formula & system & functional & remark & result \\
\hline
α-cristobalite SiO2(101) with 4.9 single silanols per nm² & reaction O-AlMeCl* + H → O-AlCl(CH2)* + H2 (hydrogen abstraction by a radical; following O-H* + AlMe2Cl → O-AlMeCl* + CH4; the grafted Al is bonded to one O and one OH of the surface), 1.63 nm² cell & r²SCAN+rVV10 & not checked against measurements; no other adsorption site was searched & adsorption energy prior to reaction (negative values indicate binding) -0.08 eV \\
Ge(110), with one H on each top Ge atom & etch step (*Ge)(*GeH)Ge(OH)2 + H2O(g) → (*Ge)Ge(OH)3 + *GeH2 (H2O breaking the Ge-Ge chain bond; once the site has reacted with 1 H2O), 1.36 nm² cell & RPBE//r²SCAN+rVV10 & not checked against measurements & pre-reaction adsorption energy (negative = favorable) -0.18 eV; ΔE$_{rxn}$ from isolated reactants to product 1.11 eV \\
H-saturated Si(100)-2×1 (two H per dimer, one on each Si) & reaction Si-H* + BMe3 → Si-BMe2* + CH4 (ligand exchange on a hydrogen-ended surface), calculated in a cell of 1.18 square nanometers & rev-vdW-DF2//r²SCAN+rVV10 & not checked against measurements & adsorption energy prior to reaction (negative values indicate binding) -0.31 eV; E(separated products) − E(separated reactants) -0.25 eV; reaction energy from isolated reactants to adsorbed products (before desorption) -0.38 eV; desorption energy of the gas-phase product 0.13 eV \\